At the DFT (r2SCAN) level, the (0001) surface of CaBi2Se4 [R-3m] (remark: on (0001), next to Bi and Se) shows a barrier to splitting gaseous H2 in r2SCAN of 1.847 eV, an energy of H2's fragments side by side in r2SCAN of 1.67 eV and a transition-state energy for splitting H2 in r2SCAN of 1.85 eV.
At the DFT (r2SCAN) level, the (110) surface of MnSn2 [I4/mcm] (remark: on the second side of (110), next to Mn) shows a barrier to splitting gaseous H2 in r2SCAN of 0.32 eV, a transition-state energy for splitting H2 in r2SCAN of 0.32 eV and an energy of H2's fragments side by side in r2SCAN of -0.11 eV.
At the DFT (r2SCAN) level, the (0001) face of B6NbZr2 [P6/mmm] (remark: on the Zr side of (0001), nearest to Zr) shows a barrier to splitting gaseous H2 in r2SCAN of 0.14 eV and a transition-state energy for splitting H2 in r2SCAN of 0.14 eV.
According to DFT (r2SCAN), the (1 1 2) face of Ag2AlZn2 [C2/c] (remark: on (112), next to Al and Zn) has a barrier to splitting gaseous H2 in r2SCAN of 1.04 eV, a transition-state energy for splitting H2 in r2SCAN of 1.04 eV and an energy of H2's fragments side by side in r2SCAN of 0.49 eV.
According to DFT (r2SCAN), the (2 0 1) face of GeMg2Pt5 [Pbam] (remark: on (201), nearest to Pt) has a barrier to splitting gaseous H2 in r2SCAN of 0.009 eV.
According to DFT (r2SCAN), the (001) surface of stannite Ag2CdGeSe4 [I-42m] (remark: on (001), next to Ag and Se) has a barrier to splitting gaseous H2 in r2SCAN of 1.643 eV and a transition-state energy for splitting H2 in r2SCAN of 1.64 eV.
At the DFT (r2SCAN) level, the (1 0 0) face of tetragonal N3Nb4 (remark: on (100), with the saddle 0.09 eV below the gas) shows a barrier to splitting gaseous H2 in r2SCAN of 0 eV.
At the DFT (r2SCAN) level, the (100) surface of MgHg3S4 [P-43m] (remark: on (100), next to Hg and S) shows a barrier to splitting gaseous H2 in r2SCAN of 1.277 eV, an energy of H2's fragments side by side in r2SCAN of 0.11 eV and a transition-state energy for splitting H2 in r2SCAN of 1.28 eV.
At the DFT (r2SCAN) level, the (10-10) face of Cu3Ge [P63/mmc] (remark: on (10−10), next to Cu) shows a barrier to splitting gaseous H2 in r2SCAN of 0.607 eV, an energy of H2's fragments side by side in r2SCAN of 0.13 eV and a transition-state energy for splitting H2 in r2SCAN of 0.61 eV.
According to DFT (r2SCAN), the (1 0 2) face of Al2AsBi [I-42d] (remark: on (102), next to Al and Bi) has a barrier to splitting gaseous H2 in r2SCAN of 0.833 eV, an energy of H2's fragments side by side in r2SCAN of 0.28 eV and a transition-state energy for splitting H2 in r2SCAN of 0.83 eV.
At the the study of a molecule's splitting in DFT (r2SCAN, on a path from the gas that only a learned potential relaxed) level, the (101) surface of Y2Ir3Ge5 [Ibam] (remark: on (101)) shows a barrier to splitting gaseous H2 in r2SCAN of 0 eV.
According to DFT (r2SCAN), the (10-110) face of Dy5Se4 [R-3m] (remark: on (1 0 −1 10), with the saddle 0.14 eV below the gas) has a barrier to splitting gaseous H2 in r2SCAN of 0 eV.